{"formula": "Rh2Ru", "sg": "P-3m1, No. 164", "xc": "DFT (PBEsol)", "E_f [eV per atom]": 0.01}
{"formula": "CaAs2O6", "sg": "P-31m, No. 162", "xc": "SCAN", "E_f [eV per atom]": -1.96}
{"formula": "Y13N15", "sg": "P4/nmm, No. 129", "xc": "r2SCAN meta-GGA", "E_f [eV per atom]": -1.80}
{"formula": "Ta32AuSr7O88", "sg": "C2, No. 5", "xc": "r2SCAN meta-GGA", "E_f [eV per atom]": -3.15}
{"formula": "GaNiAc", "sg": "P4/nmm, No. 129", "xc": "r2SCAN meta-GGA", "E_f [eV per atom]": -0.48}
{"formula": "ordered Fe3Sn0.5Si0.5", "sg": "P4/mmm, No. 123", "xc": "r2SCAN meta-GGA", "E_f [eV per atom]": -0.03}
{"formula": "AlZr2GeSi2", "sg": "Amm2, No. 38", "xc": "r2SCAN meta-GGA", "E_f [eV per atom]": -0.66}
{"formula": "R-Nb2O5", "sg": "C2/m", "lab value": "Nb2O5 (phase not stated): formation enthalpy = -462.96 kcal/mol (298 K)", "xc": "r2SCAN meta-GGA", "E_f [eV per atom]": -2.88}
{"formula": "Al5Ag2Sc", "sg": "Pmma, No. 51", "xc": "r2SCAN meta-GGA", "E_f [eV per atom]": -0.23}
{"formula": "TaHf3C3N", "sg": "Pm-3m, No. 221", "xc": "r2SCAN meta-GGA", "E_f [eV per atom]": -1.25}
{"formula": "magnesium tungstate", "sg": "C2/m, No. 12", "lab value": "MgWO4 (P2/c): formation enthalpy = -345.2 kcal/mol (298 K)", "xc": "r2SCAN meta-GGA", "E_f [eV per atom]": -2.62}
{"formula": "Al13Rb5O22", "sg": "R3, No. 146", "xc": "r2SCAN+rVV10", "E_f [eV per atom]": -3.05}